Calculated properties

ZnMgSe2 (space group P-4m2), Bi_{Mg} center, an ordered alloy | HSE06 hybrid DFT (remark: a charge may not be stable; a lower state may be missing; a further charge may be stable) | max. stable charge state q: 1 e